ordered Mg0.5Zn0.5O (R-3m), +1.2% shear strain between [11-20] and [1-100] by PBEsol → effective mass of electrons 0.26 m_0